Simulation summary

| formula | symmetry | system | functional | IP [eV] |
|---|---|---|---|---|
| ZnSnO$_{3}$ | C2/m | (100) slab, film thickness 6.3 Å | GGA-PBEsol | 6.2 |
| Al$_{5}$PAs$_{4}$ | Cm | (010) slab, film thickness 8.0 Å | HSE06@PBE | 5.8 |
| In$_{3}$AlGa$_{2}$P$_{3}$As$_{3}$ | Cm | (010) slab, film thickness 18.3 Å | HSE06@PBE | 5.2 |
| Ga$_{2}$Al$_{3}$As$_{5}$ | Cm | (11$\bar{2}$0) slab, film thickness 4.0 Å | GGA-PBEsol | 5.5 |